[r2SCAN] Gd₃Ga in Pm3̄m: bulk elastic modulus = 49 GPa
[r2SCAN+rVV10] Ti4CN2 in Cmcm: bulk elastic modulus = 254 GPa
[r2SCAN+rVV10] Zr₃O₃N₂ in Cmcm: bulk elastic modulus = 187 GPa
[r2SCAN] LaInO3 in Pm-3m: bulk elastic modulus = 165 GPa
[r2SCAN+rVV10] La₅Sb₄I in Immm: bulk elastic modulus = 55 GPa
[r2SCAN+rVV10] TaTe₃ in Cmcm: bulk elastic modulus = 42 GPa
[r2SCAN] NbMo₂Re in Immm: bulk elastic modulus = 273 GPa
[r2SCAN+rVV10] Ba₃Ca₄Au₄ in Immm: bulk elastic modulus = 33 GPa